First-principles data

At the binary-encounter-Bethe (BEB) theory on G0W0 levels//ωB97X-D3(BJ) level, gaseous Pt(acac) (name: (acetylacetonato)platinum) (remark: not checked against measurements) shows a total cross section for ionization by electron impact at 8 eV of 0.0332 Å², a total cross section for ionization by electron impact at 10 eV of 1.04 Å², a total cross section for ionization by electron impact at 12 eV of 2.54 Å², a total cross section for ionization by electron impact at 15 eV of 5.15 Å², a total cross section for ionization by electron impact at 20 eV of 10.2 Å² and a total cross section for ionization by electron impact at 30 eV of 17.3 Å². At the binary-encounter-Bethe (BEB) theory on G0W0 levels//ωB97X-D3(BJ) level, gaseous B(NMe3) (name: (trimethylamine)boron) (remark: not checked against measurements) shows a total cross section for ionization by electron impact at 8 eV of 0.945 Å², a total cross section for ionization by electron impact at 10 eV of 1.93 Å², a total cross section for ionization by electron impact at 12 eV of 2.78 Å², a total cross section for ionization by electron impact at 15 eV of 3.96 Å², a total cross section for ionization by electron impact at 20 eV of 6.74 Å² and a total cross section for ionization by electron impact at 30 eV of 10.9 Å². At the binary-encounter-Bethe (BEB) theory on G0W0 levels//ωB97X-D3(BJ) level, gaseous NbCl (name: niobium monochloride) (remark: not checked against measurements) shows a total cross section for ionization by electron impact at 8 eV of 0.205 Å², a total cross section for ionization by electron impact at 10 eV of 1.19 Å², a total cross section for ionization by electron impact at 12 eV of 2.20 Å², a total cross section for ionization by electron impact at 15 eV of 4.18 Å², a total cross section for ionization by electron impact at 20 eV of 6.60 Å² and a total cross section for ionization by electron impact at 30 eV of 9.17 Å². According to binary-encounter-Bethe (BEB) theory on G0W0 levels//ωB97X-D3(BJ), gaseous Ir(OMe) (name: methoxoiridium) (remark: not checked against measurements) has a total cross section for ionization by electron impact at 8 eV of 0.0108 Å², a total cross section for ionization by electron impact at 10 eV of 0.592 Å², a total cross section for ionization by electron impact at 12 eV of 1.65 Å², a total cross section for ionization by electron impact at 15 eV of 3.39 Å², a total cross section for ionization by electron impact at 20 eV of 6.11 Å² and a total cross section for ionization by electron impact at 30 eV of 9.58 Å². According to binary-encounter-Bethe (BEB) theory on G0W0 levels//ωB97X-D3(BJ), gaseous MgI (name: magnesium monoiodide) (remark: not checked against measurements) has a total cross section for ionization by electron impact at 8 eV of 0.0767 Å², a total cross section for ionization by electron impact at 10 eV of 0.837 Å², a total cross section for ionization by electron impact at 12 eV of 2.45 Å², a total cross section for ionization by electron impact at 15 eV of 4.63 Å², a total cross section for ionization by electron impact at 20 eV of 6.98 Å² and a total cross section for ionization by electron impact at 30 eV of 9.20 Å². According to binary-encounter-Bethe (BEB) theory on G0W0 levels//ωB97X-D3(BJ), gaseous HfI(NMe2) (name: (dimethylamido)iodohafnium) (remark: not checked against measurements) has a total cross section for ionization by electron impact at 8 eV of 0.695 Å², a total cross section for ionization by electron impact at 10 eV of 1.82 Å², a total cross section for ionization by electron impact at 12 eV of 3.89 Å², a total cross section for ionization by electron impact at 15 eV of 6.92 Å², a total cross section for ionization by electron impact at 20 eV of 11.3 Å² and a total cross section for ionization by electron impact at 30 eV of 16.7 Å². At the binary-encounter-Bethe (BEB) theory on G0W0 levels//ωB97X-D3(BJ) level, gaseous ZrH2F (name: fluorodihydridozirconium) (remark: not checked against measurements) shows a total cross section for ionization by electron impact at 8 eV of 0.0256 Å², a total cross section for ionization by electron impact at 10 eV of 0.283 Å², a total cross section for ionization by electron impact at 12 eV of 0.831 Å², a total cross section for ionization by electron impact at 15 eV of 1.93 Å², a total cross section for ionization by electron impact at 20 eV of 3.65 Å² and a total cross section for ionization by electron impact at 30 eV of 5.61 Å². According to binary-encounter-Bethe (BEB) theory on G0W0 levels//ωB97X-D3(BJ), gaseous VEt4 (name: tetraethylvanadium) (remark: not checked against measurements) has a total cross section for ionization by electron impact at 8 eV of 0.0276 Å², a total cross section for ionization by electron impact at 10 eV of 0.566 Å², a total cross section for ionization by electron impact at 12 eV of 1.70 Å², a total cross section for ionization by electron impact at 15 eV of 4.94 Å², a total cross section for ionization by electron impact at 20 eV of 11.9 Å² and a total cross section for ionization by electron impact at 30 eV of 21.5 Å². According to binary-encounter-Bethe (BEB) theory on G0W0 levels//ωB97X-D3(BJ), gaseous Rh(PMe3) (name: (trimethylphosphine)rhodium) (remark: not checked against measurements) has a total cross section for ionization by electron impact at 8 eV of 0.814 Å², a total cross section for ionization by electron impact at 10 eV of 2.46 Å², a total cross section for ionization by electron impact at 12 eV of 4.13 Å², a total cross section for ionization by electron impact at 15 eV of 6.99 Å², a total cross section for ionization by electron impact at 20 eV of 12.0 Å² and a total cross section for ionization by electron impact at 30 eV of 18.4 Å². According to binary-encounter-Bethe (BEB) theory on Hartree-Fock orbitals with an ωB97M-V threshold, gaseous Co(CO)2(NO)(PH3) (name: dicarbonyl(nitrosyl)(phosphine)cobalt) (remark: not checked against measurements; its ionization threshold is unsure; spin-contaminated) has a total cross section for ionization by electron impact at 8 eV of 0.0622 Å², a total cross section for ionization by electron impact at 10 eV of 0.494 Å², a total cross section for ionization by electron impact at 12 eV of 0.914 Å², a total cross section for ionization by electron impact at 15 eV of 1.68 Å² and a total cross section for ionization by electron impact at 20 eV of 3.73 Å². At the binary-encounter-Bethe (BEB) theory on Hartree-Fock orbitals with an ωB97M-V threshold level, gaseous Co(MeCp)(CO) (name: carbonyl(methylcyclopentadienyl)cobalt) (remark: not checked against measurements) shows a total cross section for ionization by electron impact at 8 eV of 0.104 Å², a total cross section for ionization by electron impact at 10 eV of 0.747 Å², a total cross section for ionization by electron impact at 12 eV of 1.69 Å² and a total cross section for ionization by electron impact at 15 eV of 3.05 Å². According to binary-encounter-Bethe (BEB) theory on G0W0 levels//ωB97X-D3(BJ), gaseous ScCl2 (name: scandium dichloride) (remark: not checked against measurements) has a total cross section for ionization by electron impact at 8 eV of 0.0387 Å², a total cross section for ionization by electron impact at 10 eV of 0.180 Å², a total cross section for ionization by electron impact at 12 eV of 0.565 Å², a total cross section for ionization by electron impact at 15 eV of 2.61 Å², a total cross section for ionization by electron impact at 20 eV of 5.43 Å² and a total cross section for ionization by electron impact at 30 eV of 8.74 Å². At the binary-encounter-Bethe (BEB) theory on G0W0 levels//ωB97X-D3(BJ) level, gaseous InH2(NiPr2) (name: (diisopropylamido)dihydridoindium) (remark: not checked against measurements) shows a total cross section for ionization by electron impact at 8 eV of 0.0307 Å², a total cross section for ionization by electron impact at 10 eV of 0.414 Å², a total cross section for ionization by electron impact at 12 eV of 1.22 Å², a total cross section for ionization by electron impact at 15 eV of 3.87 Å², a total cross section for ionization by electron impact at 20 eV of 9.61 Å² and a total cross section for ionization by electron impact at 30 eV of 17.7 Å². At the binary-encounter-Bethe (BEB) theory on G0W0 levels//ωB97X-D3(BJ) level, gaseous Rh(chd) (name: (1,3-cyclohexadiene)rhodium) (remark: not checked against measurements) shows a total cross section for ionization by electron impact at 8 eV of 0.662 Å², a total cross section for ionization by electron impact at 10 eV of 2.29 Å², a total cross section for ionization by electron impact at 12 eV of 4.06 Å², a total cross section for ionization by electron impact at 15 eV of 7.25 Å², a total cross section for ionization by electron impact at 20 eV of 12.4 Å² and a total cross section for ionization by electron impact at 30 eV of 19.4 Å². According to binary-encounter-Bethe (BEB) theory on G0W0 levels//ωB97X-D3(BJ), gaseous Ta(NtBu)(NEt2) (name: (tert-butylimido)(diethylamido)tantalum) (remark: not checked against measurements) has a total cross section for ionization by electron impact at 8 eV of 1.11 Å², a total cross section for ionization by electron impact at 10 eV of 2.51 Å², a total cross section for ionization by electron impact at 12 eV of 4.19 Å², a total cross section for ionization by electron impact at 15 eV of 7.97 Å², a total cross section for ionization by electron impact at 20 eV of 15.7 Å² and a total cross section for ionization by electron impact at 30 eV of 26.1 Å². According to binary-encounter-Bethe (BEB) theory on G0W0 levels//ωB97X-D3(BJ), gaseous SrBr (name: strontium monobromide) (remark: not checked against measurements) has a total cross section for ionization by electron impact at 8 eV of 1.39 Å², a total cross section for ionization by electron impact at 10 eV of 2.47 Å², a total cross section for ionization by electron impact at 12 eV of 4.21 Å², a total cross section for ionization by electron impact at 15 eV of 6.31 Å², a total cross section for ionization by electron impact at 20 eV of 8.44 Å² and a total cross section for ionization by electron impact at 30 eV of 10.2 Å². At the binary-encounter-Bethe (BEB) theory on Hartree-Fock orbitals with an ωB97M-V threshold level, gaseous MnCp(CO)2(CNMe) (name: dicarbonyl(cyclopentadienyl)(methyl isocyanide)manganese) (remark: not checked against measurements; its ionization threshold is unsure) shows a total cross section for ionization by electron impact at 8 eV of 0.170 Å², a total cross section for ionization by electron impact at 10 eV of 0.815 Å², a total cross section for ionization by electron impact at 12 eV of 1.75 Å², a total cross section for ionization by electron impact at 15 eV of 3.33 Å², a total cross section for ionization by electron impact at 20 eV of 7.59 Å² and a total cross section for ionization by electron impact at 30 eV of 15.3 Å². At the binary-encounter-Bethe (BEB) theory on G0W0 levels//ωB97X-D3(BJ) level, gaseous Sn(OEt) (name: ethoxotin) (remark: not checked against measurements) shows a total cross section for ionization by electron impact at 8 eV of 0.390 Å², a total cross section for ionization by electron impact at 10 eV of 0.955 Å², a total cross section for ionization by electron impact at 12 eV of 1.77 Å², a total cross section for ionization by electron impact at 15 eV of 3.28 Å², a total cross section for ionization by electron impact at 20 eV of 6.00 Å² and a total cross section for ionization by electron impact at 30 eV of 9.57 Å². According to binary-encounter-Bethe (BEB) theory on G0W0 levels//ωB97X-D3(BJ), gaseous Fe(acac) (name: (acetylacetonato)iron) (remark: not checked against measurements; a ground state's spin is unsure) has a total cross section for ionization by electron impact at 8 eV of 0.317 Å², a total cross section for ionization by electron impact at 10 eV of 0.954 Å², a total cross section for ionization by electron impact at 12 eV of 1.83 Å², a total cross section for ionization by electron impact at 15 eV of 3.48 Å², a total cross section for ionization by electron impact at 20 eV of 7.27 Å² and a total cross section for ionization by electron impact at 30 eV of 12.9 Å². According to binary-encounter-Bethe (BEB) theory on G0W0 levels//ωB97X-D3(BJ), gaseous In(allyl)3 (name: tris(allyl)indium) (remark: not checked against measurements) has a total cross section for ionization by electron impact at 8 eV of 0.000830 Å², a total cross section for ionization by electron impact at 10 eV of 0.984 Å², a total cross section for ionization by electron impact at 12 eV of 2.36 Å², a total cross section for ionization by electron impact at 15 eV of 5.69 Å², a total cross section for ionization by electron impact at 20 eV of 12.1 Å² and a total cross section for ionization by electron impact at 30 eV of 21.3 Å². According to binary-encounter-Bethe (BEB) theory on Hartree-Fock orbitals with an ωB97M-V threshold, gaseous FeCpH(CO)2 (name: dicarbonyl(cyclopentadienyl)hydridoiron) (remark: not checked against measurements) has a total cross section for ionization by electron impact at 8 eV of 0.00997 Å², a total cross section for ionization by electron impact at 10 eV of 0.275 Å², a total cross section for ionization by electron impact at 12 eV of 1.06 Å², a total cross section for ionization by electron impact at 15 eV of 2.33 Å² and a total cross section for ionization by electron impact at 20 eV of 5.39 Å². At the binary-encounter-Bethe (BEB) theory on Hartree-Fock orbitals with an ωB97M-V threshold level, gaseous Ru(C6H6)(cod) (name: (benzene)(1,5-cyclooctadiene)ruthenium) (remark: not checked against measurements) shows a total cross section for ionization by electron impact at 8 eV of 0.475 Å², a total cross section for ionization by electron impact at 10 eV of 1.74 Å² and a total cross section for ionization by electron impact at 12 eV of 3.78 Å². At the binary-encounter-Bethe (BEB) theory on G0W0 levels//ωB97X-D3(BJ) level, gaseous TeMe2 (name: dimethyltellurium) (remark: not checked against measurements) shows a total cross section for ionization by electron impact at 8 eV of 0.117 Å², a total cross section for ionization by electron impact at 10 eV of 0.921 Å², a total cross section for ionization by electron impact at 12 eV of 1.92 Å², a total cross section for ionization by electron impact at 15 eV of 3.53 Å², a total cross section for ionization by electron impact at 20 eV of 6.46 Å² and a total cross section for ionization by electron impact at 30 eV of 10.1 Å². According to binary-encounter-Bethe (BEB) theory on G0W0 levels//ωB97X-D3(BJ), gaseous Ta(NtBu)(NH2) (name: amido(tert-butylimido)tantalum) (remark: not checked against measurements) has a total cross section for ionization by electron impact at 8 eV of 0.763 Å², a total cross section for ionization by electron impact at 10 eV of 1.82 Å², a total cross section for ionization by electron impact at 12 eV of 3.23 Å², a total cross section for ionization by electron impact at 15 eV of 6.03 Å², a total cross section for ionization by electron impact at 20 eV of 11.2 Å² and a total cross section for ionization by electron impact at 30 eV of 17.9 Å².